When an In atom (neighbours O at 2.16, 2.18, 2.19 and 2.33 Å; H at 1.73 Å; nearest metal In at 3.16 Å; 1.73 Å from the defect) at interstitial H (charge -1; as H on metal; nearest metals In at 1.7 Å, Ga at 3.1 Å, Ga at 3.5 Å, Zn at 3.7 Å and Ga at 3.7 Å) in a-InGaZnO4 (low density, 5.24 g/cc) is calculated with r2SCAN ΔSCF (remark: not checked against measurements; a learned potential made the glass; usually not the lowest form at this charge; without the cell's charged background, about 0.2 eV higher per unit of positive charge), the In 3d core-level shift (CLS) from the mean In binding energy in the pristine film is 0.42 eV.
When an In atom (with a share of the trapped electrons; neighbours O at 2.19, 2.20, 2.23 and 2.25 Å; nearest metal In at 2.89 Å; 4.91 Å from the defect) at interstitial H (charge -1; as a hydroxyl; nearest metals Ga at 2.4 Å, Ga at 2.7 Å, In at 2.7 Å, Ga at 2.8 Å and Ga at 3.1 Å) in amorphous In-Ga-Zn oxide (In:Ga:Zn = 2:1:1) is calculated with r2SCAN ΔSCF (remark: not checked against measurements; a learned potential made the glass; the structure isn't a minimum in HSE06; it may ionize in a larger cell; metals trap two of the electrons, and in HSE06 such forms are almost never as stable as charge +1; without the cell's charged background, about 0.2 eV higher per unit of positive charge), the In 3d core-level shift (CLS) from the mean In binding energy in the pristine film is -0.46 eV.
When Zn on In's site in bixbyite In2O3 in Ia-3 (charge -1, on the In site with 6 O at 2.18 Å, atom: In with 6 O at 2.14 to 2.24 Å, 3.3 Å from the defect) is calculated with r2SCAN ΔSCF (remark: such values missed their lab check, which had only other elements), the ΔEB(In 3d) relative to the same site in the perfect lattice is -0.44 eV, the In 3d binding energy minus its site-averaged value in the defect-free lattice is -0.43 eV, the initial-state In 3d binding-energy shift with respect to the corresponding site in the pristine crystal is -0.43 eV and the final-state contribution to the In 3d core-level shift relative to the same site in the perfect crystal is -0.01 eV.
When an In atom (neighbours O at 2.05, 2.06 and 2.21 Å; H at 1.73 Å; nearest metal Ga at 3.05 Å; 1.73 Å from the defect) at interstitial H (charge -1; as H on metal; nearest metals In at 1.7 Å, Zn at 1.9 Å, Ga at 2.3 Å, Ga at 2.9 Å and In at 3.3 Å) in amorphous mixed oxide of indium, gallium and zinc in the atomic proportions 1:3:2 is calculated with LAK ΔSCF on r2SCAN geometries (remark: not checked against measurements; a learned potential made the glass; usually not the lowest form at this charge; without the cell's charged background, about 0.2 eV higher per unit of positive charge), the In 3d core-level shift (CLS) from the mean In binding energy in the pristine film is 0.21 eV.
When an In atom (neighbours O at 2.07, 2.10, 2.13, 2.15 and 2.38 Å; nearest metal Ga at 3.10 Å) in amorphous mixed oxide of indium, gallium and zinc in the atomic proportions 1:1:2 (quenched, defect-free, sample ID 3) is calculated with HSE06 ΔSCF on r2SCAN geometries (remark: not checked against measurements; a learned potential made the glass), the In 3d core-level shift (CLS) from the mean In binding energy in the pristine film is 0.12 eV.
When an In atom (neighbours O at 2.11, 2.15, 2.16, 2.17, 2.25 and 2.29 Å; nearest metal Zn at 2.95 Å) in amorphous mixed oxide of indium, gallium and zinc in the atomic proportions 5:1:6 (quenched, defect-free, sample ID 2) is calculated with r2SCAN ΔSCF (remark: not checked against measurements; a learned potential made the glass), the In 3d core-level shift (CLS) from the mean In binding energy in the pristine film is -0.06 eV.
When an In atom (neighbours O at 2.12, 2.12, 2.14, 2.16 and 2.18 Å; nearest metal Zn at 3.00 Å) in amorphous mixed oxide of indium, gallium and zinc in the atomic proportions 3:1:2 (quenched, defect-free, sample ID 7) is calculated with r2SCAN ΔSCF (remark: not checked against measurements; a learned potential made the glass), the In 3d core-level shift (CLS) from the mean In binding energy in the pristine film is -0.05 eV.
We ran r2SCAN ΔSCF on an In atom (neighbours O at 2.00, 2.11, 2.13, 2.22 and 2.46 Å; nearest metal Ga at 2.89 Å; 2.68 Å from the defect) at an O vacancy (charge +2; the missing O was bonded to 2 In and 1 Zn; nearest metals Zn at 2.2 Å, In at 2.3 Å, In at 2.7 Å, Zn at 3.2 Å and In at 3.3 Å) in amorphous mixed oxide of indium, gallium and zinc in the atomic proportions 5:1:3 (remark: not checked against measurements; a learned potential made the glass; without the cell's charged background, about 0.2 eV higher per unit of positive charge) and found that its In 3d core-level shift (CLS) from the mean In binding energy in the pristine film is 1.05 eV.
We ran r2SCAN ΔSCF on the H_i defect in CuAu-I ordered In0.5Ga0.5As (In and Ga in alternate (001) planes (the real alloy is mostly random), charge +1, atom: In with 4 As at 2.61 to 2.65 Å, 4.2 Å from the defect) (remark: such values missed their lab check, which had only other elements; one k-point can split like atoms by about 0.3 eV) and found that its In 3d XPS chemical shift relative to the defect-free host is 0.25 eV, its initial-state contribution to the In 3d core-level shift relative to the perfect crystal is 0.25 eV and its core-hole screening component of the indium 3d XPS chemical shift vs. the defect-free crystal is 0.00 eV.
We ran PBEsol ΔSCF on HSE06 geometries on an In atom (bonded to 5 O at 2.09 to 2.20 Å; 0.9 Å into the amorphous InGaZnO4 from the interface) in a stack of amorphous SiO2/amorphous InGaZnO4 heterostructure (remark: atoms' shifts narrowly missed their lab check; one small model of the interface) and found that its In 3d binding energy shift relative to the average inside the amorphous InGaZnO4 is 0.85 eV, its ΔEB(In 3d, initial state) relative to the amorphous InGaZnO4 interior mean is 0.72 eV and its final-state screening component of the In 3d XPS shift from the mean line in the bulk-like region of the amorphous InGaZnO4 is 0.13 eV.
When an In atom (neighbours O at 2.09, 2.10 and 2.17 Å; H at 1.75 Å; nearest metal In at 3.42 Å; 1.75 Å from the defect) at interstitial H (charge -1; as H on metal; nearest metals In at 1.7 Å, In at 3.1 Å, In at 3.2 Å, Ga at 3.4 Å and Ga at 3.5 Å) in amorphous In-Ga-Zn oxide (In:Ga:Zn = 2:2:1) is calculated with HSE06 ΔSCF on r2SCAN geometries (remark: not checked against measurements; a learned potential made the glass; usually not the lowest form at this charge; includes a lasting rearrangement of the glass; without the cell's charged background, about 0.2 eV higher per unit of positive charge), the In 3d core-level shift (CLS) from the mean In binding energy in the pristine film is -0.06 eV.
When an In atom (neighbours O at 2.03, 2.08, 2.20 and 2.36 Å; H at 1.86 Å; nearest metal In at 3.09 Å; 1.86 Å from the defect) at an O vacancy holding two H (charge +2; as one H on metal and a hydroxyl; the missing O was bonded to 2 In and 2 Zn; nearest metals In at 2.0 Å, Zn at 2.2 Å, In at 2.4 Å, Zn at 2.7 Å and Zn at 3.1 Å) in amorphous mixed oxide of indium, gallium and zinc in the atomic proportions 3:1:1 is calculated with LAK ΔSCF on r2SCAN geometries (remark: not checked against measurements; a learned potential made the glass; without the cell's charged background, about 0.2 eV higher per unit of positive charge), the In 3d core-level shift (CLS) from the mean In binding energy in the pristine film is 0.53 eV.
When an In atom (with a share of the trapped electrons; neighbours O at 2.04, 2.21, 2.39 and 2.39 Å; H at 1.89 Å; nearest metal Ga at 2.68 Å; 1.74 Å from the defect) at an O vacancy holding one H (charge -1; as H on metal; the missing O was bonded to 3 In and 1 Ga; nearest metals Ga at 1.6 Å, In at 1.7 Å, In at 2.3 Å, In at 2.5 Å and Ga at 3.7 Å) in amorphous mixed oxide of indium, gallium and zinc in the atomic proportions 3:2:1 is calculated with r2SCAN ΔSCF (remark: not checked against measurements; a learned potential made the glass; it may ionize in a larger cell; metals trap two of the electrons, and in HSE06 such forms are almost never as stable as charge +1; without the cell's charged background, about 0.2 eV higher per unit of positive charge), the In 3d core-level shift (CLS) from the mean In binding energy in the pristine film is -0.45 eV.
We ran LAK ΔSCF on r2SCAN geometries on an In atom (neighbours O at 2.01, 2.07, 2.08 and 2.58 Å; H at 1.89 Å; nearest metal Ga at 3.07 Å; 1.89 Å from the defect) at an O vacancy holding one H (charge +1; as H on metal; the missing O was bonded to 2 In and 2 Zn; nearest metals In at 2.0 Å, Zn at 2.2 Å, In at 2.3 Å, Zn at 2.6 Å and In at 3.4 Å) in amorphous mixed oxide of indium, gallium and zinc in the atomic proportions 4:2:3 (remark: not checked against measurements; a learned potential made the glass; without the cell's charged background, about 0.2 eV higher per unit of positive charge) and found that its In 3d core-level shift (CLS) from the mean In binding energy in the pristine film is 0.46 eV.
We ran HSE06 ΔSCF on r2SCAN geometries on an In atom (neighbours O at 2.12, 2.13, 2.27 and 2.34 Å; H at 1.69 Å; nearest metal In at 3.23 Å; 1.69 Å from the defect) at interstitial H (charge -1; as H on metal; nearest metals In at 1.7 Å, Ga at 2.3 Å, In at 3.0 Å, Ga at 3.2 Å and Ga at 3.2 Å) in amorphous ternary oxide containing indium and gallium in a mole ratio of 3 to 1 (remark: not checked against measurements; a learned potential made the glass; the structure isn't a minimum in HSE06; usually not the lowest form at this charge; includes a lasting rearrangement of the glass; without the cell's charged background, about 0.2 eV higher per unit of positive charge) and found that its In 3d core-level shift (CLS) from the mean In binding energy in the pristine film is 0.04 eV.
We ran LAK ΔSCF on r2SCAN geometries on an In atom (with a share of the trapped electrons; neighbours O at 2.12, 2.15, 2.19 and 2.29 Å; nearest metal Ga at 2.53 Å; 1.76 Å from the defect) at an O vacancy holding one H (charge -1; as H on metal; the missing O was bonded to 1 In, 2 Ga and 1 Zn; nearest metals Ga at 1.6 Å, In at 1.8 Å, Ga at 2.1 Å, Zn at 2.6 Å and Zn at 3.6 Å) in amorphous mixed oxide of indium, gallium and zinc in the atomic proportions 1:2:1 (remark: not checked against measurements; a learned potential made the glass; metals trap two of the electrons, and in HSE06 such forms are almost never as stable as charge +1; without the cell's charged background, about 0.2 eV higher per unit of positive charge) and found that its In 3d core-level shift (CLS) from the mean In binding energy in the pristine film is -0.89 eV.